First-principles data

Compound  System  Theory  Remark  Result
perovskite modification of LaLuO3  (001) film at -2% biaxial strain, space group P21/m, pseudocubic axes a ≤ b, single domain at 0 K and fixed strain  DFT (PBEsol)  not checked against measurements  mean static permittivity 30.8; static permittivity normal to the film 33.0; static permittivity along a 23.8; static permittivity along b 35.7; static permittivity along c 32.9
TiO2:Y (rutile, 2 Y_Ti + 1 V_O in 8 f.u.)  lowest arrangement found, (101) film clamped to the lattice of MoO2, space group P1, the ideal rutile cell's axes, single domain at 0 K and fixed strain  DFT (LDA)  the same calculation in r2SCAN+rVV10 missed its lab check; undoped rutile TiO2 comes out much too soft  mean static permittivity 31.8; static permittivity normal to the film 36.0; static permittivity along a 27.8; static permittivity along b 28.9; static permittivity along c 38.6
tetragonal ZrO2:Ce (P42/nmc, Ce at 12.5% of cations)  clamped to the polar phase's (001) plane at 0% biaxial strain, in its own lowest orientation, one quasi-random Zr28Ce4O64 cell  r2SCAN+rVV10  this method missed its lab check  mean static permittivity (at fixed strain) 50.8; static permittivity normal to the film (at fixed strain, with its fourfold axis in the film's plane) 65.3; lowest principal static permittivity (at fixed strain) 20.2; middle principal static permittivity (at fixed strain) 64.8; highest principal static permittivity (at fixed strain) 67.5
Ge-doped polar orthorhombic Hf0.5Zr0.5O2 (Pca2₁) with Ge on 6.25% of cation sites  stress-free, one quasi-random Hf15Zr15Ge2O64 cell  DFT (r2SCAN)  -  mean static permittivity (at fixed strain) 25.7; static permittivity along the long axis a (at fixed strain) 19.9; static permittivity along b (at fixed strain) 28.9; static permittivity along the polar axis c (at fixed strain) 28.2
polar orthorhombic (Pca21) Hf0.5Zr0.5O2 with Ca on 6.25% of the cation sites and compensating vacancies on 3.12% of the O sites  (111) film at 0% biaxial strain, one quasi-random Hf15Zr15Ca2O62 cell  r2SCAN+rVV10  not checked against measurements  mean static permittivity (at fixed strain) 22.8; static permittivity normal to the film (at fixed strain) 23.3; mean optical permittivity 4.76; static permittivity along the long axis a (at fixed strain) 19.9; static permittivity along b (at fixed strain) 23.3; static permittivity along the polar axis c (at fixed strain) 25.3
m-phase Hf0.5Zr0.5O2 (P21/c) with a germanium content of 6.25% of all cations  clamped to the polar phase's (001) plane at -2% biaxial strain, in its own lowest orientation, one quasi-random Hf15Zr15Ge2O64 cell  r2SCAN+rVV10  not checked against measurements  mean static permittivity (at fixed strain) 18.0; static permittivity normal to the film (at fixed strain, with its long axis along the film's normal and its twofold axis in the film's plane) 15.4; mean optical permittivity 4.74; lowest principal static permittivity (at fixed strain) 15.1; middle principal static permittivity (at fixed strain) 19.2; highest principal static permittivity (at fixed strain) 19.8
Pca2₁ ZrO2 with 6.25% Er on cation sites, compensated by vacancies on 1.56% of O sites  (111) film at -2% biaxial strain, one quasi-random Zr30Er2O63 cell  DFT (r2SCAN)  not checked against measurements  mean static permittivity (at fixed strain) 25.0; static permittivity normal to the film (at fixed strain) 25.5; mean optical permittivity 4.96; static permittivity along the long axis a (at fixed strain) 20.6; static permittivity along b (at fixed strain) 25.6; static permittivity along the polar axis c (at fixed strain) 28.7
TiO2:Al,F (rutile, 1 Al_Ti + 1 F_O in 8 f.u.)  lowest arrangement found, (001) film at 0% biaxial strain, space group Cm, the ideal rutile cell's axes a ≤ b, single domain at 0 K and fixed strain  r2SCAN+rVV10 with PBEsol's Born charges and ε∞  this method missed its lab check; undoped rutile TiO2 comes out much too soft  mean static permittivity 90.4; static permittivity normal to the film 117; static permittivity along a 77.1; static permittivity along b 77.1; static permittivity along c 117
orthorhombic Pca2₁ Hf0.5Zr0.5O2  (011) film at -1% biaxial strain, one quasi-random Hf16Zr16O64 cell  r2SCAN+rVV10  not checked against measurements  mean static permittivity (at fixed strain) 22.2; static permittivity normal to the film (at fixed strain) 23.9; mean optical permittivity 4.91; static permittivity along the long axis a (at fixed strain) 19.4; static permittivity along b (at fixed strain) 24.3; static permittivity along the polar axis c (at fixed strain) 23.1
P42/nmc tetragonal Hf0.5Zr0.5O2, Ga on 12.5% of cation sites, compensating O vacancies on 3.12% of O sites  clamped to the polar phase's (001) plane at +2% biaxial strain, in its own lowest orientation, one quasi-random Hf14Zr14Ga4O62 cell  DFT (LDA)  the same calculation in r2SCAN+rVV10 missed its lab check; the tetragonal cell is distorted, and is tetragonal only on average  mean static permittivity (at fixed strain) 26.6; static permittivity normal to the film (at fixed strain, with its fourfold axis in the film's plane) 28.5; lowest principal static permittivity (at fixed strain) 20.2; middle principal static permittivity (at fixed strain) 28.1; highest principal static permittivity (at fixed strain) 31.5
ZrO2 (polar orthorhombic, No. 29) doped with Sc and V on 3.12% and 3.12% of the cation sites respectively  stress-free, one quasi-random Zr30ScVO64 cell  DFT (PBEsol)  -  mean static permittivity (at fixed strain) 29.6; static permittivity along the long axis a (at fixed strain) 26.5; static permittivity along b (at fixed strain) 31.3; static permittivity along the polar axis c (at fixed strain) 31.2
Pca2₁ ZrO2 with 12.5% La on cation sites, compensated by vacancies on 3.12% of O sites  stress-free, one quasi-random Zr28La4O62 cell  hybrid DFT (HSE06)  the polar phase is strongly distorted  mean static permittivity (at fixed strain) 29.7; static permittivity along the long axis a (at fixed strain) 23.5; static permittivity along b (at fixed strain) 30.7; static permittivity along the polar axis c (at fixed strain) 34.9